Q: What does r2SCAN+rVV10 give for antipolar orthorhombic (Pbca) ZrO2 doped with 12.5 cat.% Ce (clamped to the polar phase's (111) plane at -2% biaxial strain, in its own lowest orientation, one quasi-random Zr28Ce4O64 cell)?
A: The effective number of nearest neighbors of Ce is 6.8, the mean bond length around Ce is 2.258 Å, the effective number of nearest neighbors of Zr is 6.8, the mean bond length around Zr is 2.142 Å, the effective number of nearest neighbors of O is 3.4 and the mean bond length around O is 2.151 Å.

Task: estimate the BEEF-vdW on rev-vdW-DF2 geometries result for an ordered monolayer of the thiol C11H25NS (R-SH → RS* + H*, R = 11-aminoundecyl, H* on a surface anion) on clean (001) surface of monoclinic WO3 (remark: this kind of calculation missed its lab check; at one density or more, protons moved, so the layer isn't quite the equation's product).
Answer: surface density that minimises the energy per molecule, of the two values 1.84 and 3.69 3.69 molecules/nm²

Q: What does PBEsol on HSE06 geometries give for Sn_Hf-W_Hf in monoclinic hafnium oxide (space group #14) (charge 0, spin 1, about C1 symmetry, nucleus: Hf with 7 O at 2.05 to 2.25 Å, 3.42 Å from the atom with the most spin) (remark: hardly checked against measurements for such a metal; the isotropic part lacks core polarization)?
A: The isotropic component of the ¹⁷⁷Hf hyperfine tensor is 9.64 MHz and the axial part (A∥ − A_iso)/2 of the ¹⁷⁷Hf hyperfine tensor is 0.33 MHz.

Q: What does optB86b-vdW on r2SCAN geometries give for an Os_Ta center in Ta4N3 (space group #139) (vacancy-ordered rock-salt structure, the lowest of the inequivalent sites) (remark: not checked against measurements)?
A: The Os impurity formation energy, referenced to bulk Os and bulk Ta is 3.05 eV.

Q: What does a mean-field microkinetic model on optB88-vdW//rev-vdW-DF2 (worse than guessing on published processes) give for thermal ALD of Mo on Mo(110) from MoO2Br2, then CH3CH2I, then H2 (doses: 10 Pa for 2 s then 100 Pa for 10 s then 100 Pa for 10 s, with 5 s purges) (remark: this model missed its lab check; saturation is unsure, as dense layers rebuild the surface; no growth of Mo, with solid MoO2 favoured; that may be false, as this functional puts deposition too far uphill)?
A: The net Mo deposition per ALD cycle at 300 °C is 0.00 atoms/nm².

Task: estimate the r2SCAN on HSE06 geometries result for Zn_Si-Ni_i in diamond cubic silicon (charge -1, spin 1/2, about Cs symmetry, nucleus: Ni with 5 Si at 2.30 to 2.34 Å and 1 Zn at 2.38 Å, part of the defect and with the most spin) (remark: not checked against measurements).
Answer: C_Q(⁶¹Ni) 1.44 MHz

Q: What does DFT (r2SCAN) give for Ir_i migration in hafnium carbide (space group #225)?
A: The net atomic charge of Ir from Bader analysis, lowest-energy state is -1.33 e, the Ir magnetic moment in the lowest-energy configuration is 0 μ_B, the defect-induced volume change upon relaxation, lowest-energy state is 23.3 Å³, the shortest Ir-C distance in the lowest-energy state is 2.06 Å and the shortest Ir-Hf distance in the lowest-energy state is 2.53 Å.

Q: What does binary-encounter-Bethe (BEB) theory on G0W0 levels//ωB97X-D3(BJ) give for gaseous Zn(EtCp) (name: (ethylcyclopentadienyl)zinc) (remark: this method missed its lab check)?
A: The peak value of the total electron ionisation cross-section Q_ion is 20.9 Å².